Computed values

Within LDA, As2S3 (Pnma) is found to have a minimum optical phonon frequency ω_min at the Γ point (imaginary modes negative) of 12.65 1/cm.